formula  system  functional  remark  ΔE_ads, reactive, from the gas phase (exothermic < 0) [eV]
pyridine adsorbed on Ge(100)-(2×1), with one SH and one H on each dimer, and every SH on the same side of the row  coverage 0.78 per nm², reacted: C5H6N (with H from the surface, unbound)  RPBE-D3//r²SCAN+rVV10  not checked against measurements; other products may be lower  -0.66
SiMe3Cl adsorbed on bare WC(0001), ending in W  coverage 1.14 per nm², reacted: split into SiC3H9 (on W) and Cl (on W), 1 Si-Cl bond opened  vdW-DF2  the same calculation in r2SCAN+rVV10 missed its lab check; other products may be lower  -1.46
CF2 on an initially clean TiO2(001) surface, anatase polymorph  coverage 0.78 per nm², reacted: split into CF (on O and Ti) and F (on Ti), 1 C-F bond opened  RPBE-D3//r²SCAN+rVV10  not checked against measurements; the real surface's reconstruction is left out; the surface is metastable, as it has a lower form; other products may be lower  -3.16
InMe3 adsorbed on bare β-Si3N4(10-10)  coverage 0.76 per nm², reacted: split into InCH3 (on N) and 2 × CH3 (on Si), 2 In-C bonds opened  r²SCAN+rVV10  not checked against measurements  -7.38
SiHCl3 adsorbed on a bare InP(110) slab  coverage 0.68 per nm², reacted: split into SiHCl2 (on P) and Cl (on In), 1 Si-Cl bond opened  HSE06-D3//r²SCAN+rVV10  the same calculation in r2SCAN+rVV10 missed its lab check; other products may be lower  -1.71
trisilylamine adsorbed on hydroxylated wurtzite ZnO(0001), with 5.6 bridging OH per nm²  coverage 0.92 per nm², reacted: split into Si3NH8 (on O and Zn) and H (on Zn), 2 Si-H bonds opened and 1 Si-H bond formed  r²SCAN+rVV10  not checked against measurements; the slab has an unscreened polarization field; other products may be lower  -2.57
SiBr4 adsorbed on bare monoclinic ZrO2(-111)  coverage 0.75 per nm², reacted: split into SiBr3 (on O and Zr) and Br (on Zr), 1 Br-Si bond opened  r²SCAN+rVV10  not checked against measurements; other products may be lower  -3.14
AlMe2(OiPr) adsorbed on bare θ-TaN(0001), ending in Ta  coverage 1.12 per nm², reacted: split into AlC5H12O (on Ta) and H (on Ta), 1 C-H bond opened  r²SCAN+rVV10  this method missed its lab check; counts from the monomer, though the vapour can be largely dimers; the surface is metastable, as it has a lower form; other products may be lower  -5.44
CF2 adsorbed on AlN(0001) with OH on 3/4 of the top Al atoms and H2O on the remaining 1/4  coverage 1.00 per nm², reacted: CHF2 (with H from the surface, on O)  rev-vdW-DF2//r²SCAN+rVV10  not checked against measurements; the slab has an unscreened polarization field; the surface is metastable, as it has a lower form; other products may be lower  -2.94